{"formula": "PbMg2SiP4", "sg": "I-4", "xc": "rMGGAC", "hole mass (harmonic mean over directions) [m_e]": 0.416}